Within r²SCAN+rVV10, TlUOBr$_{4}$ (C2/m) is found to have a cell volume per atom of 29.8 Å³/atom.

RaGdAgTe$_{3}$ (Cmcm) was studied in r²SCAN+rVV10, where its cell volume per atom equals 33.4 Å³/atom.